{"compound": "Ca₁₂Cu₆Ga", "space_group": "Im3̄", "method": "DFT (r2SCAN)", "real part of the dielectric constant at a wavelength of 633 nm": -7.2, "optical dielectric constant (imaginary part, 633 nm)": 12}
{"compound": "Y3Ni4In2", "space_group": "C2/m", "method": "DFT (r2SCAN)", "real part of the dielectric constant at a wavelength of 633 nm": -2.9, "optical dielectric constant (imaginary part, 633 nm)": 17}
{"compound": "AgCu₄Pd₃", "space_group": "I4/mmm", "method": "DFT (r2SCAN)", "real part of the dielectric constant at a wavelength of 633 nm": -9.8, "optical dielectric constant (imaginary part, 633 nm)": 17}
{"compound": "La₃Ni₄Si₂", "space_group": "C2/m", "method": "DFT (r2SCAN)", "real part of the dielectric constant at a wavelength of 633 nm": -0.68, "optical dielectric constant (imaginary part, 633 nm)": 17}
{"compound": "CaGaY", "space_group": "Pnma", "method": "DFT (r2SCAN)", "real part of the dielectric constant at a wavelength of 633 nm": -1.2, "optical dielectric constant (imaginary part, 633 nm)": 20}
{"compound": "Mo₂Pd₃Pt₄", "space_group": "C2/m", "method": "DFT (r2SCAN)", "real part of the dielectric constant at a wavelength of 633 nm": 14, "optical dielectric constant (imaginary part, 633 nm)": 47}
{"compound": "GaNSc₂", "space_group": "R3̄m", "method": "DFT (r2SCAN)", "real part of the dielectric constant at a wavelength of 633 nm": 3.6, "optical dielectric constant (imaginary part, 633 nm)": 12}
{"compound": "Lu₂PbPd₂", "space_group": "P4/mbm", "method": "DFT (r2SCAN)", "real part of the dielectric constant at a wavelength of 633 nm": -2.2, "optical dielectric constant (imaginary part, 633 nm)": 19}
{"compound": "LaS₆Y₄", "space_group": "Cmcm", "method": "DFT (r2SCAN)", "real part of the dielectric constant at a wavelength of 633 nm": -1.9, "optical dielectric constant (imaginary part, 633 nm)": 3.7}
{"compound": "ordered SrZn₂In₀.₅Al₁.₅", "space_group": "P4̄m2", "method": "DFT (r2SCAN)", "real part of the dielectric constant at a wavelength of 633 nm": -1.2, "optical dielectric constant (imaginary part, 633 nm)": 22}
{"compound": "BrCu₆O₈Tl", "space_group": "Fm3̄m", "method": "DFT (r2SCAN)", "real part of the dielectric constant at a wavelength of 633 nm": 5.7, "optical dielectric constant (imaginary part, 633 nm)": 6.1}
{"compound": "Cs3In2Br7", "space_group": "I4/mmm", "method": "r2SCAN+rVV10", "real part of the dielectric constant at a wavelength of 633 nm": 2.1, "optical dielectric constant (imaginary part, 633 nm)": 0.07}